1. IrSi in Pnma, Mo_i migration, lattice constants ordered as b < a < c: optB86b-vdW on r2SCAN geometries (remark: not checked against measurements) Em along [010] 1.53 eV, migration barrier in all three dimensions 1.69 eV, solution energy at the highest saddle point, relative to bulk Mo 4.39 eV
2. acetone adsorbed on bare monoclinic ZrO2(-111), molecularly adsorbed at 0.75 per nm²: rev-vdW-DF2//r2SCAN+rVV10 (remark: a bond of the surface opens) ΔE_ads (negative means binding) -1.39 eV
3. monoclinic Ga2O3, Ca-on-Ga substitution adjacent to an interstitial Li atom, charge +1, spin 1/2, on the Ga site with 6 O at a mean 2.00 Å, about C1 symmetry, nucleus: Ca with 6 O at 2.14 to 2.31 Å, part of the defect, 2.31 Å from the atom with the most spin: DD-PBE0 on HSE06 geometries CQ(⁴³Ca) -4.00 MHz, net unpaired spin inside the atomic Voronoi polyhedron -0.001 electrons
4. HfO2 (polar orthorhombic, No. 29) doped with Y and V on 9.38% and 9.38% of the cation sites respectively, fully relaxed at zero stress, one Hf26Y3V3O64 special quasirandom structure, uniform switching path that exchanges the polar and spacer layers: HSE06 on r2SCAN+rVV10 geometries (remark: another path to the same state is lower) theoretical VBM–CBM gap (at the transition state) 3.61 eV
5. aqueous silicon–carbon bond hydrolysis facilitated by 1,2-diaminoethane in the Si(OSiH3)2(OH)–CH3 cluster representing a low-κ organosilicate, 3 additional explicit water molecules, 1 M etchant, associative mechanism: r2SCAN-D4/SMD//B3LYP-D4 (remark: this method missed its lab check) ΔG of the reactant complex vs. separated reactants (25 °C) 2.7 kJ mol⁻¹, Gibbs free energy of the first transition state (Si-O bond formation and H transfer) relative to the separated reactants at 25 °C 49.5 kJ mol⁻¹, ΔG of the adduct intermediate with respect to the separate reactants at 25 °C 41.8 kJ mol⁻¹, Gibbs energy of the Si–C cleavage/H-transfer transition state (TS2) at 25 °C measured from the reactants at infinite separation 143.4 kJ mol⁻¹, product-complex free energy at 25 °C, referenced to the free reactants -97.7 kJ mol⁻¹
6. one Ar atom on free-standing graphene with a trivacancy, activated complex for permeation: r2SCAN+rVV10 separation from the middle plane of the host sheet 0.00 angstrom, distance to the centre of the defect measured parallel to the sheet 0.14 angstrom, q_Bader(Ar) 0.15 e, distance d(Ar–C) from the guest Ar to the sheet's closest C 1.69 angstrom, in-plane dilation Δr of the opening, as the mean displacement of the closest atoms away from the guest 0.22 angstrom, maximum displacement magnitude u_max among sheet atoms 0.22 angstrom
7. 3C-SiC in F-43m, Au on C's site, charge +2, 1 unpaired electron, no free-carrier scattering, 1e20 defects/cm³: r2SCAN + T-matrix and Boltzmann transport (remark: this method missed its lab check on dopants that give free carriers; the defect's scattering is probably a little low; leaves out scattering by the defect's spin or reorientation; may not be converged in the phonon mesh; rough, as its electronic state depends on the k-points; its structure depends on the supercell's size) lattice thermal conductivity at 300 K with a boundary scattering length of 20 nm 28.3 W/m-K, lattice thermal conductivity at 300 K with a boundary scattering length of 100 nm 59.1 W/m-K, lattice thermal conductivity at 300 K with a boundary scattering length of 1000 nm 91.2 W/m-K
8. single O vacancy near where HfO2 meets the Ga-terminated (001) face of GaAs, 0.1 Å into the GaAs from interface 1, the upper cation-terminated (001) face of GaAs against HfO2, total charge 0, reaction: the O vacancy + H2 → 2 H on its cations: HISS (remark: one path at one site in one model; the products have a lower arrangement; not checked against measurements) Ea,rev 1.40 eV, energy difference between final and initial states, E_f − Ei 0.26 eV